First-principles data

AuAg2Ge2Si3P6 (space group Cm, no. 8) by perturbation theory (r2SCAN) => AMSET input high-frequency relative permittivity 17.3
YAgTe2 (space group P-421m), temperature: 600, bands: hse06, carriers: holes, doping: 19 by perturbation theory (r2SCAN) => AMSET input high-frequency relative permittivity 9.7
CdHg2MgSe4 (space group I-42m, no. 121) by perturbation theory (r2SCAN) => AMSET input high-frequency relative permittivity 7.7
Bi2GeTe4 (space group R-3m, no. 166), temperature: 600, bands: hse06, carriers: holes, doping: 19 by perturbation theory (r2SCAN) => AMSET input high-frequency relative permittivity 29.4
Nb3Ti3SbTe13 (space group R3m, no. 160), temperature: 600, bands: hse06, carriers: holes, doping: 21 by perturbation theory (r2SCAN) => AMSET input high-frequency relative permittivity 24.4
K2InAlSn4 (space group Cc), temperature: 900, bands: hse06, carriers: electrons, doping: 19 by perturbation theory (r2SCAN) => AMSET input high-frequency relative permittivity 18.4
Ba2ZnTeO6 (space group Fm-3m), temperature: 300, bands: hse06, carriers: electrons, doping: 19 by perturbation theory (r2SCAN) => AMSET input high-frequency relative permittivity 4.3
GaCsP2 (space group Cmme, no. 67) by perturbation theory (r2SCAN) => AMSET input high-frequency relative permittivity 7.0